Within r2SCAN+rVV10, bilayer GaS (parallel, AbbA BccB → AbbA CaaC sliding) (with -2% biaxial strain applied, stacking notation starts at the bottom, capitals mark anions) (remark: not checked against measurements) is found to have a shear domain wall energy (Frenkel-Kontorova model) of 0.695 eV/nm, an energy per unit length of a tensile strain soliton (FK model) of 1.164 eV/nm and a Frenkel–Kontorova width of a tensile-type domain wall of 7.94 nm.

the GaSe-type Ga₂SSe bilayer (upper layer Se-Ga-Ga-S, lower layer S-Ga-Ga-Se, from the bottom) sliding from AbbA BccB to AbbA CaaC stacking (stacking listed bottom to top, anions in uppercase) was studied in r2SCAN+rVV10 (remark: not checked against measurements), where its shear domain wall energy (Frenkel-Kontorova model) equals 0.659 eV/nm, its energy per unit length of a tensile strain soliton (FK model) equals 1.074 eV/nm and its Frenkel–Kontorova width of a tensile-type domain wall equals 7.68 nm.